{"formula": "CoAl", "sg": "Pm3̄m", "case": "freestanding (111) thin film (t = 0.41 nm), 5 atomic layers, both faces Al-terminated, 300 K, current along [1-21]", "xc": "r2SCAN on rescaled PBEsol geometries", "remark": "not checked against measurements", "ballistic electrical conductance per unit transverse length [G₀/nm]": 5.10, "Sharvin conductance per unit cross section GSh/A [×10¹⁵ S/m²]": 0.971, "ballistic conductance per unit area normalised by its bulk value": 2.51, "conductivity relative to bulk at the same constant relaxation time": 1.43}
{"formula": "NbAs", "sg": "I4₁md", "case": "freestanding (001) thin film (t = 1.18 nm), 8 atomic layers, unlike faces with the top one Nb-terminated, with 8.3 Cl atoms/nm² adsorbed in an ordered layer on the top face, 300 K, current along the less conductive in-plane <100> axis", "xc": "r²SCAN", "remark": "not checked against measurements", "ballistic electrical conductance per unit transverse length [G₀/nm]": 3.35, "Sharvin conductance per unit cross section GSh/A [×10¹⁵ S/m²]": 0.220, "ballistic conductance per unit area normalised by its bulk value": 4.37, "conductivity relative to bulk at the same constant relaxation time": 2.84}
{"formula": "Cu", "sg": "Fm-3m", "case": "free-standing 2.27 nm thick (111) film, 11 atomic layers, 300 K, current along [10-1]", "xc": "PBEsol on rescaled r2SCAN geometries", "remark": "not checked against measurements", "ballistic conductance per unit width for a Fermi level shift of -0.2 eV [G₀/nm]": 34.0, "ballistic conductance per unit width for a Fermi level shift of -0.1 eV [G₀/nm]": 34.4, "ballistic conductance per unit width for a Fermi level shift of +0.1 eV [G₀/nm]": 35.0, "ballistic conductance per unit width for a Fermi level shift of +0.2 eV [G₀/nm]": 35.0}
{"formula": "Ir", "sg": "Fm-3m", "case": "free-standing 0.44 nm thick (111) film, 2 atomic layers, 300 K, current along [1-21]", "xc": "PBEsol on rescaled r2SCAN geometries", "remark": "not checked against measurements", "ballistic electrical conductance per unit transverse length [G₀/nm]": 12.2, "Sharvin conductance per unit cross section GSh/A [×10¹⁵ S/m²]": 2.14, "ballistic conductance per unit area normalised by its bulk value": 1.06, "conductivity relative to bulk at the same constant relaxation time": 0.731}
{"formula": "NiSi2", "sg": "Fm-3m", "case": "free-standing 0.62 nm thick (111) film, 6 atomic layers, both faces Si-terminated and cut 0.78 Å above the next Ni layer, with 8 N atoms/nm² adsorbed in an ordered layer on the top face, 300 K, current along [10-1]", "xc": "RPBE on rescaled r2SCAN geometries", "remark": "not checked against measurements", "ballistic electrical conductance per unit transverse length [G₀/nm]": 3.43, "Sharvin conductance per unit cross section GSh/A [×10¹⁵ S/m²]": 0.420, "ballistic conductance per unit area normalised by its bulk value": 0.706, "conductivity relative to bulk at the same constant relaxation time": 0.409}
{"formula": "Mo", "sg": "Im3̄m", "case": "freestanding (110) thin film (t = 0.67 nm), 3 atomic layers, with 7.1 H atoms/nm² adsorbed in an ordered layer on the top face, 300 K, current along [1-1-1]", "xc": "PBEsol on rescaled r2SCAN geometries", "remark": "not checked against measurements", "ballistic conductance per unit width for a Fermi level shift of -0.2 eV [G₀/nm]": 11.7, "ballistic conductance per unit width for a Fermi level shift of -0.1 eV [G₀/nm]": 10.9, "ballistic conductance per unit width for a Fermi level shift of +0.1 eV [G₀/nm]": 12.6, "ballistic conductance per unit width for a Fermi level shift of +0.2 eV [G₀/nm]": 13.0}
{"formula": "RuAl", "sg": "Pm3̄m", "case": "freestanding (110) thin film (t = 1.05 nm), 5 atomic layers, with 7.9 N atoms/nm² adsorbed in an ordered layer on the top face, 300 K, current along [001]", "xc": "RPBE on rescaled r2SCAN geometries", "remark": "not checked against measurements; functionals differ widely on its moments", "ballistic electrical conductance per unit transverse length [G₀/nm]": 12.1, "Sharvin conductance per unit cross section GSh/A [×10¹⁵ S/m²]": 0.875, "ballistic conductance per unit area normalised by its bulk value": 0.705, "conductivity relative to bulk at the same constant relaxation time": 0.413, "ballistic conductance ratio G/G_clean (same crystallographic direction)": 0.782}
{"formula": "Rh", "sg": "Fm3̄m", "case": "freestanding (100) thin film (t = 0.76 nm), 4 atomic layers, with 6.9 O atoms/nm² adsorbed in an ordered layer on the top face, 300 K, current along [011]", "xc": "PBEsol on rescaled r2SCAN geometries", "remark": "not checked against measurements", "ballistic conductance per unit width for a Fermi level shift of -0.2 eV [G₀/nm]": 13.5, "ballistic conductance per unit width for a Fermi level shift of -0.1 eV [G₀/nm]": 12.3, "ballistic conductance per unit width for a Fermi level shift of +0.1 eV [G₀/nm]": 13.9, "ballistic conductance per unit width for a Fermi level shift of +0.2 eV [G₀/nm]": 12.4}
{"formula": "Ag", "sg": "Fm-3m", "case": "free-standing 0.24 nm thick (111) film, 1 atomic layer, 300 K, current along [10-1]", "xc": "PBEsol + non-self-consistent spin-orbit coupling on rescaled r2SCAN geometries", "remark": "not checked against measurements", "ballistic electrical conductance per unit transverse length [G₀/nm]": 3.09, "Sharvin conductance per unit cross section GSh/A [×10¹⁵ S/m²]": 1.02, "ballistic conductance per unit area normalised by its bulk value": 1.10, "conductivity relative to bulk at the same constant relaxation time": 1.17}
{"formula": "NiSi", "sg": "Pnma", "case": "freestanding (010) thin film (t = 0.5 nm), 3 atomic layers, 300 K, current along [100]", "xc": "r²SCAN", "remark": "not checked against measurements", "ballistic conductance per unit width for a Fermi level shift of -0.2 eV [G₀/nm]": 4.21, "ballistic conductance per unit width for a Fermi level shift of -0.1 eV [G₀/nm]": 3.76, "ballistic conductance per unit width for a Fermi level shift of +0.1 eV [G₀/nm]": 4.15, "ballistic conductance per unit width for a Fermi level shift of +0.2 eV [G₀/nm]": 4.77}
{"formula": "Pt", "sg": "Fm3̄m", "case": "freestanding (110) thin film (t = 3.05 nm), 22 atomic layers, 300 K, current along [1-10]", "xc": "r2SCAN on rescaled PBEsol geometries", "remark": "not checked against measurements", "ballistic electrical conductance per unit transverse length [G₀/nm]": 72.1, "Sharvin conductance per unit cross section GSh/A [×10¹⁵ S/m²]": 1.82, "ballistic conductance per unit area normalised by its bulk value": 0.896, "conductivity relative to bulk at the same constant relaxation time": 0.767}
{"formula": "MoP", "sg": "P6̄m2", "case": "freestanding (0001) thin film (t = 0.8 nm), 5 atomic layers, both faces Mo-terminated, 300 K, current along [11-20]", "xc": "RPBE on rescaled r2SCAN geometries", "remark": "not checked against measurements; functionals differ widely on its moments", "ballistic electrical conductance per unit transverse length [G₀/nm]": 10.0, "Sharvin conductance per unit cross section GSh/A [×10¹⁵ S/m²]": 0.973, "ballistic conductance per unit area normalised by its bulk value": 1.61, "conductivity relative to bulk at the same constant relaxation time": 0.854}
{"formula": "RhAl", "sg": "Pm3̄m", "case": "freestanding (110) thin film (t = 2.95 nm), 14 atomic layers, 300 K, current along [1-10]", "xc": "RPBE on rescaled r2SCAN geometries", "remark": "not checked against measurements", "ballistic electrical conductance per unit transverse length [G₀/nm]": 14.0, "Sharvin conductance per unit cross section GSh/A [×10¹⁵ S/m²]": 0.364, "ballistic conductance per unit area normalised by its bulk value": 0.868, "conductivity relative to bulk at the same constant relaxation time": 0.759}
{"formula": "Al₃Sc", "sg": "Pm3̄m", "case": "freestanding (100) thin film (t = 0.61 nm), 3 atomic layers, both faces Al-terminated, 300 K, current along [010]", "xc": "r²SCAN", "remark": "not checked against measurements", "ballistic electrical conductance per unit transverse length [G₀/nm]": 5.39, "Sharvin conductance per unit cross section GSh/A [×10¹⁵ S/m²]": 0.681, "ballistic conductance per unit area normalised by its bulk value": 1.17, "conductivity relative to bulk at the same constant relaxation time": 0.834}
{"formula": "Al3Ti", "sg": "I4/mmm", "case": "free-standing 0.46 nm thick (112) film, D022 structure, 2 atomic layers, 300 K, current along [1-10]", "xc": "PBEsol on rescaled r2SCAN geometries", "remark": "not checked against measurements; functionals differ widely on its moments", "ballistic conductance per unit width for a Fermi level shift of -0.2 eV [G₀/nm]": 4.10, "ballistic conductance per unit width for a Fermi level shift of -0.1 eV [G₀/nm]": 2.62, "ballistic conductance per unit width for a Fermi level shift of +0.1 eV [G₀/nm]": 2.43, "ballistic conductance per unit width for a Fermi level shift of +0.2 eV [G₀/nm]": 2.48}
{"formula": "Ru", "sg": "P63/mmc", "case": "free-standing 0.21 nm thick (0001) film, 1 atomic layer, 300 K, current along [11-20]", "xc": "PBEsol on rescaled r2SCAN geometries", "remark": "not checked against measurements", "ballistic conductance per unit width for a Fermi level shift of -0.2 eV [G₀/nm]": 10.6, "ballistic conductance per unit width for a Fermi level shift of -0.1 eV [G₀/nm]": 10.5, "ballistic conductance per unit width for a Fermi level shift of +0.1 eV [G₀/nm]": 10.1, "ballistic conductance per unit width for a Fermi level shift of +0.2 eV [G₀/nm]": 9.94}
{"formula": "IrAl", "sg": "Pm-3m", "case": "free-standing 0.78 nm thick (111) film, 9 atomic layers, both faces Al-terminated, 300 K, current along [1-21]", "xc": "r²SCAN", "remark": "not checked against measurements", "ballistic electrical conductance per unit transverse length [G₀/nm]": 6.22, "Sharvin conductance per unit cross section GSh/A [×10¹⁵ S/m²]": 0.619, "ballistic conductance per unit area normalised by its bulk value": 2.01, "conductivity relative to bulk at the same constant relaxation time": 1.75}
{"formula": "CuAl₂", "sg": "I4/mcm", "case": "freestanding (110) thin film (t = 3.96 nm), 37 atomic layers, both faces Al-terminated and cut 1.35 Å above the next Al layer, 300 K, current along [1-1-1]", "xc": "r²SCAN", "remark": "not checked against measurements", "ballistic electrical conductance per unit transverse length [G₀/nm]": 39.1, "Sharvin conductance per unit cross section GSh/A [×10¹⁵ S/m²]": 0.766, "ballistic conductance per unit area normalised by its bulk value": 0.802, "conductivity relative to bulk at the same constant relaxation time": 0.643}
{"formula": "NiAl", "sg": "Pm3̄m", "case": "freestanding (100) thin film (t = 1.29 nm), 9 atomic layers, both faces Al-terminated, with 6.1 O atoms/nm² adsorbed in an ordered layer on the top face, 300 K, current along [010]", "xc": "PBEsol on rescaled r2SCAN geometries", "remark": "not checked against measurements", "ballistic conductance per unit width for a Fermi level shift of -0.2 eV [G₀/nm]": 13.7, "ballistic conductance per unit width for a Fermi level shift of -0.1 eV [G₀/nm]": 14.0, "ballistic conductance per unit width for a Fermi level shift of +0.1 eV [G₀/nm]": 14.2, "ballistic conductance per unit width for a Fermi level shift of +0.2 eV [G₀/nm]": 14.2}
{"formula": "CoSi", "sg": "P213", "case": "free-standing 2.41 nm thick (100) film, 44 atomic layers, both faces Co/Si-terminated and cut 0.87 Å above the next Co/Si layer, 300 K, current along the less conductive in-plane <100> axis", "xc": "PBEsol + non-self-consistent spin-orbit coupling on rescaled r2SCAN geometries", "remark": "not checked against measurements; functionals differ widely on its moments", "ballistic electrical conductance per unit transverse length [G₀/nm]": 5.42, "Sharvin conductance per unit cross section GSh/A [×10¹⁵ S/m²]": 0.174, "ballistic conductance per unit area normalised by its bulk value": 2.34, "conductivity relative to bulk at the same constant relaxation time": 1.94}
{"formula": "PtAl", "sg": "P2₁3", "case": "freestanding (100) thin film (t = 0.49 nm), 4 atomic layers, both faces Al/Pt-terminated and cut 0.92 Å above the next Al/Pt layer, 300 K, current along the less conductive in-plane <100> axis", "xc": "PBEsol + non-self-consistent spin-orbit coupling on rescaled r2SCAN geometries", "remark": "not checked against measurements", "ballistic electrical conductance per unit transverse length [G₀/nm]": 3.81, "Sharvin conductance per unit cross section GSh/A [×10¹⁵ S/m²]": 0.606, "ballistic conductance per unit area normalised by its bulk value": 3.06, "conductivity relative to bulk at the same constant relaxation time": 3.98}
{"formula": "Co", "sg": "P6₃/mmc", "case": "freestanding (0001) thin film (t = 0.99 nm), 5 atomic layers, 300 K, current along [1-100]", "xc": "r2SCAN on rescaled PBEsol geometries", "remark": "not checked against measurements; a lower magnetic state may have been missed", "ballistic conductance per unit width for a Fermi level shift of -0.2 eV [G₀/nm]": 13.3, "ballistic conductance per unit width for a Fermi level shift of -0.1 eV [G₀/nm]": 14.6, "ballistic conductance per unit width for a Fermi level shift of +0.1 eV [G₀/nm]": 14.6, "ballistic conductance per unit width for a Fermi level shift of +0.2 eV [G₀/nm]": 14.2}
{"formula": "Os", "sg": "P6₃/mmc", "case": "freestanding (0001) thin film (t = 4.97 nm), 23 atomic layers, 300 K, current along [1-100]", "xc": "PBEsol on rescaled r2SCAN geometries", "remark": "not checked against measurements", "ballistic electrical conductance per unit transverse length [G₀/nm]": 76.7, "Sharvin conductance per unit cross section GSh/A [×10¹⁵ S/m²]": 1.20, "ballistic conductance per unit area normalised by its bulk value": 1.06, "conductivity relative to bulk at the same constant relaxation time": 0.984}
{"formula": "TiSi2", "sg": "Fddd", "case": "free-standing 1.85 nm thick (010) film, with a the shortest axis and c the longest, 27 atomic layers, both faces Si-terminated and cut 0.72 Å above the next Ti layer, 300 K, current along [10-1]", "xc": "r²SCAN", "remark": "not checked against measurements", "ballistic electrical conductance per unit transverse length [G₀/nm]": 10.5, "Sharvin conductance per unit cross section GSh/A [×10¹⁵ S/m²]": 0.439, "ballistic conductance per unit area normalised by its bulk value": 0.754, "conductivity relative to bulk at the same constant relaxation time": 0.517}